RPBE run on Cu self-diffusion along the Σ5 (001) twist grain boundary in fcc Cu (remark: the same calculation in r2SCAN missed its lab check) finished: Q along [310] (formation + migration) = 0.68 eV, Q along [1̄30] (formation + migration) = 0.70 eV, activation energy difference relative to bulk diffusion, along the easiest direction = -1.01 eV